DFT results

Crystal; Space group; System; Functional; Workfunction [eV]
hexagonal BGa3Ti5; P63/mcm, hexagonal; (11-20) facet; r2SCAN; 4.50